Calculated properties

ClIn$_{2}$Sb in P$\bar{6}$m2 by HSE06 => computed band gap E$_{g}$ 0.44 eV
ordered Zr$_{0.5}$Ti$_{0.5}$GeSi in F222, (110) surface plane, 11.0 Å thick film by PBE => computed band gap E$_{g}$ 0.00 eV
2-MnP$_{4}$ in P$\bar{1}$ by r2SCAN => computed band gap E$_{g}$ 0.61 eV [lab value: MnP4 (monoclinic 8-layer (8L), C2/c): band gap = 0.28 eV (single crystal, thermal gap, twice the resistivity activation energy, resistivity vs temperature)]
HfGe2Si3N8 in Cm by PBE => computed band gap E$_{g}$ 1.58 eV